Simulation summary

When interstitial O near the interface of SiO2 on 4H-SiC(11-20) (3.5 Å into the amorphous SiO2 from interface 1, bonded to 1 O + 1 Si at charge +1, bonded to 2 Si at charge -2) is calculated with TASK (remark: one site in one model; a metastable level in HSE06; the defect moves or rebonds away from this site; not converged with the cell's size; the same calculation in HSE06 missed its lab check), the 0/-1 CTL referenced to the 4H-SiC VBM is 1.42 eV.